Computed values

- HfSe (I4_1md, tetragonal): DFT (r2SCAN) sunlight absorbed by an opaque piece 50 %, daylight through a 10 nm film 28 %, width of hyperbolic range 0.00 eV, mean interband ε2 from 800 to 2500 nm 21